First-principles data

crystal; symmetry; functional; remark; result
Zn₅Au₅Ag₂; C2/m, no. 12; r²SCAN; -; "bare Drude plasma energy 7.46 eV; smallest principal value of unscreened ħω_p 6.81 eV; negative of the ratio of the real to the imaginary part of the permittivity at 633 nm 1.5; total solar absorptance of an opaque surface 18 %; T_lum (film thickness 10 nm) 30 %; width of the hyperbolic region 0.00 eV"
Cr₂LiN₃; Cmcm, no. 63; r²SCAN; -; "maximum spin moment within an atomic sphere 1.59 Bohr magnetons; ΔE (lowest non-altermagnetic order minus lowest altermagnetic order) -130 meV per magnetic atom"
InBiBr₆; C2, no. 5; r2SCAN+rVV10; -; "⟨V_Bader⟩(Bi) 21.9 Å3; ⟨V_Bader⟩(In) 15.1 Å3; ⟨V_Bader⟩(Br) 37.7 Å3"
SrPd2Zn2; I4/mmm; r²SCAN; metallic, and in good metals electrons carry most of the heat; "Pugh ratio (K/G) 2.66; longitudinal wave speed cL 4.05 km s⁻¹; sound velocity vT (shear mode) 2.03 km s⁻¹; average speed of sound 2.28 km s⁻¹; ΘD 251 K; glass limit of κ_lat 0.62 W/(m·K)"